* β-Si3N4 (P63/m), C on Si's site next to Hf on Si's site, charge 0, C1 but nearly Cs symmetry, local vibrational mode: the highest of 2, mainly a stretch of N-C: DFT-r2SCAN harmonic vibrational frequency shift on substituting ¹³C for the defect's ¹²C -30.3 cm^-1, ν_harm(¹⁵N) − ν_harm(¹⁴N) for substitution of one N at a distance of 1.35 Å from the defect C -13.5 cm^-1